Calculated properties

At the DFT-PBEsol level, B substituting for C (site 1 of 2) in GeSi11C2 (space group Cm) (1 in 6) shows a N(E) within ~0.4 eV of E_F of 0.098 states/eV per atom.
According to r2SCAN+D3(BJ), the point defect B_i (q = 0) in Ir9HfSc2 (space group P4/mmm) (simulation box of 24 atoms) has a N(E) within ~0.4 eV of E_F of 0.694 states/eV per atom.
According to hybrid DFT (HSE06), SnNiRhLaAs(100) (space group P4/nmm) (4.3 Å thick) has a calculated bandgap energy of 0.00 eV.
At the DFT (r2SCAN) level, Pd4InSb3(010) (space group Imm2) (11.2 Å thick) shows a calculated bandgap energy of 0.00 eV.